Mo2SnPbO8 (P21)
functional: hybrid DFT (HSE06)
theoretical bandgap energy: 4.37 eV